First-principles data

r²SCAN gives LiMgN (lithium magnesium nitride) (P4/nmm, No. 129) an ε∞ of 5.08, a frequency of the softest optical mode at the Brillouin-zone center of 230 cm⁻¹, a highest Γ-point phonon frequency including LO–TO splitting of 682 cm⁻¹, a wavenumber of the lowest infrared-active vibration of 230 cm⁻¹ and a zero-frequency birefringence of 1.13. r²SCAN gives CsRb2LuF6 (P21/c, No. 14) an ε∞ of 2.05, a frequency of the softest optical mode at the Brillouin-zone center of 22 cm⁻¹ and a highest Γ-point phonon frequency including LO–TO splitting of 472 cm⁻¹. r²SCAN predicts that α-niobyl phosphate has an ε∞ of 3.81, a frequency of the softest optical mode at the Brillouin-zone center of 71 cm⁻¹ and a highest Γ-point phonon frequency including LO–TO splitting of 1227 cm⁻¹. r²SCAN predicts that Hg(IO3)2 (mercury(II) iodate) (P21/c, No. 14) has an ε∞ of 4.59. r²SCAN gives CsCaCoH6 (F-43m, No. 216) an ε∞ of 3.59, a frequency of the softest optical mode at the Brillouin-zone center of 37 cm⁻¹, a highest Γ-point phonon frequency including LO–TO splitting of 1773 cm⁻¹ and a mean polar phonon frequency of 37 cm⁻¹. r²SCAN predicts that Na2WO4 (disodium tungstate) (Fddd, No. 70) has an ε∞ of 2.57, a frequency of the softest optical mode at the Brillouin-zone center of -3 cm⁻¹ and a highest Γ-point phonon frequency including LO–TO splitting of 950 cm⁻¹. r²SCAN predicts that CuIn5S8 (F-43m, No. 216) has an ε∞ of 7.44. r²SCAN gives AlVO4 (aluminum orthovanadate) (C2/m, No. 12) an ε∞ of 4.75.